r²SCAN + Landauer transport predicts that Zn at the [1-10]-tilt Σ11 (332) symmetric grain boundary in fcc Cu (replacing Cu, 3.34 solute atoms per nm²) (remark: this method missed its lab check on pure metals' clean boundaries; may not be converged) has an increase in resistance-area product over the clean boundary of 0.004 fΩ m², a resistance–area product (RA) of 0.186 fΩ m², an electron reflection coefficient R (mean) of 17.3 % and a ballistic Landauer conductance per unit area of 0.9282 ×10¹⁵ S/m².
LAK + Landauer transport gives Zn at the (221)[1-10] Σ9 STGB of fcc Rh (replacing Rh, 2.31 solute atoms per nm²) (remark: the same calculation in r2SCAN missed its lab check on pure metals' clean boundaries; may not be converged) an increase in resistance-area product over the clean boundary of 0.082 fΩ m², a resistance–area product (RA) of 0.479 fΩ m², an electron reflection coefficient R (mean) of 52.2 % and a ballistic Landauer conductance per unit area of 1.089 ×10¹⁵ S/m².
PBEsol+SOC + Landauer transport predicts that fcc Ir asymmetric Σ75 grain boundary (3 -4 0)/(2 -11 10) (52.2°) with interstitial C (number 3 of 160 candidate sites, most stable first, ranked by a machine-learned force field, solute areal density 0.9 nm⁻²) (remark: the same calculation in r2SCAN missed its lab check on pure metals' clean boundaries) has an increase in resistance-area product over the clean boundary of 0.002 fΩ m², a resistance–area product (RA) of 0.613 fΩ m², an average reflection probability R for electrons incident from the (3 -4 0) grain of 54.6 %, an average reflection probability R for electrons incident from the (2 -11 10) grain of 54.0 % and a ballistic Landauer conductance per unit area of 0.8847 ×10¹⁵ S/m².
r²SCAN + Landauer transport gives Ag at the Σ5 symmetric tilt GB in bcc Mo with boundary plane (310) and tilt axis [001] (replacing Mo, 1.27 solute atoms per nm²) (remark: this method missed its lab check on pure metals' clean boundaries; may not be converged) an increase in resistance-area product over the clean boundary of 0.19 fΩ m², a resistance–area product (RA) of 0.858 fΩ m², an electron reflection coefficient R (mean) of 51.3 % and a ballistic Landauer conductance per unit area of 0.5978 ×10¹⁵ S/m².
PBEsol + Landauer transport gives Ru substituting for Ni at the Σ7 (321)[-111] symmetric tilt grain boundary in CsCl-type NiAl (3.26 solute atoms per nm²) (remark: the same calculation in r2SCAN missed its lab check on pure metals' clean boundaries; may not be converged) an increase in resistance-area product over the clean boundary of 0.214 fΩ m², a resistance–area product (RA) of 0.923 fΩ m², an electron reflection coefficient R (mean) of 49.2 % and a ballistic Landauer conductance per unit area of 0.5331 ×10¹⁵ S/m².
PBEsol + Landauer transport gives Ti at the Σ5 (001) twist grain boundary in fcc Al (substituting for Al, 2.51 solute atoms per nm²) (remark: the same calculation in r2SCAN missed its lab check on pure metals' clean boundaries; may not be converged) an increase in resistance-area product over the clean boundary of 0.303 fΩ m², a resistance–area product (RA) of 0.525 fΩ m², an electron reflection coefficient R (mean) of 44.7 % and a ballistic Landauer conductance per unit area of 0.8513 ×10¹⁵ S/m².
PBEsol + Landauer transport predicts that substitutional P on the Si sublattice at the Σ3 (112)[1-10] symmetric tilt boundary in fluorite CoSi2 (solute concentration per unit boundary area: 2.89 nm⁻²) (remark: the same calculation in r2SCAN missed its lab check on pure metals' clean boundaries; the solute hardly binds there; the solute's site lies off the boundary plane; may not be converged) has an increase in resistance-area product over the clean boundary of 0.19 fΩ m², a resistance–area product (RA) of 1.79 fΩ m², an electron reflection coefficient R (mean) of 59.5 % and a ballistic Landauer conductance per unit area of 0.3314 ×10¹⁵ S/m².
r²SCAN + Landauer transport predicts that Cl at the (11-24)[1-100] symmetric tilt grain boundary in hcp Ru (replacing Ru, 1.55 solute atoms per nm²) (remark: this method missed its lab check on pure metals' clean boundaries; may not be converged) has an increase in resistance-area product over the clean boundary of 0.036 fΩ m², a resistance–area product (RA) of 0.779 fΩ m², an electron reflection coefficient R (mean) of 57.9 % and a ballistic Landauer conductance per unit area of 0.7429 ×10¹⁵ S/m².
LAK + Landauer transport predicts that Ag at the Σ5 symmetric tilt GB in bcc W with boundary plane (310) and tilt axis [001] (replacing W, 1.26 solute atoms per nm²) (remark: the same calculation in r2SCAN missed its lab check on pure metals' clean boundaries; may not be converged) has an increase in resistance-area product over the clean boundary of 0.35 fΩ m², a resistance–area product (RA) of 1.64 fΩ m², an electron reflection coefficient R (mean) of 55.6 % and a ballistic Landauer conductance per unit area of 0.3394 ×10¹⁵ S/m².
PBEsol + Landauer transport predicts that Ru occupying Ti sites at the (113) twin plane in C54 TiSi2 (1.4 nm⁻² solute, setting a < b < c) (remark: the same calculation in r2SCAN missed its lab check on pure metals' clean boundaries; may not be converged) has an increase in resistance-area product over the clean boundary of 0.28 fΩ m², a resistance–area product (RA) of 1.93 fΩ m², an electron reflection coefficient R (mean) of 53.7 % and a ballistic Landauer conductance per unit area of 0.2779 ×10¹⁵ S/m².
LAK + Landauer transport gives a CsCl-type RuAl bicrystal with P-for-Ru substitution at its Σ5 (210)[001] symmetric tilt boundary (solute concentration per unit boundary area: 2.51 nm⁻²) (remark: the same calculation in r2SCAN missed its lab check on pure metals' clean boundaries; the solute changed the boundary's structure; may not be converged) an increase in resistance-area product over the clean boundary of 0.9 fΩ m², a resistance–area product (RA) of 2.84 fΩ m², an electron reflection coefficient R (mean) of 79.1 % and a ballistic Landauer conductance per unit area of 0.2780 ×10¹⁵ S/m².
LAK + Landauer transport gives Ru substituting for Cu at the Σ5 (310)[001] symmetric tilt grain boundary in θ-CuAl2 (solute concentration per unit boundary area: 2.2 nm⁻²) (remark: the same calculation in r2SCAN missed its lab check on pure metals' clean boundaries; may include another fault beside the boundary; the solute hardly binds there; the solute's site lies off the boundary plane; may not be converged) an increase in resistance-area product over the clean boundary of 0.22 fΩ m², a resistance–area product (RA) of 0.744 fΩ m², an electron reflection coefficient R (mean) of 40.3 % and a ballistic Landauer conductance per unit area of 0.5416 ×10¹⁵ S/m².
r²SCAN + Landauer transport gives Ru-for-Ni substitution at the (111) twin boundary of MnP-structure NiSi (solute concentration per unit boundary area: 2.63 nm⁻²) (remark: this method missed its lab check on pure metals' clean boundaries; may not be converged) an increase in resistance-area product over the clean boundary of -0.010 fΩ m², a resistance–area product (RA) of 1.54 fΩ m², an electron reflection coefficient R (mean) of 48.6 % and a ballistic Landauer conductance per unit area of 0.3146 ×10¹⁵ S/m².
LAK + Landauer transport gives substitutional Co on Sc sites at the Σ5 (310)[001] STGB in L1₂ Al3Sc (solute concentration per unit boundary area: 0.95 nm⁻²) (remark: the same calculation in r2SCAN missed its lab check on pure metals' clean boundaries; may not be converged) an increase in resistance-area product over the clean boundary of 0.32 fΩ m², a resistance–area product (RA) of 2.13 fΩ m², an electron reflection coefficient R (mean) of 55.2 % and a ballistic Landauer conductance per unit area of 0.2590 ×10¹⁵ S/m².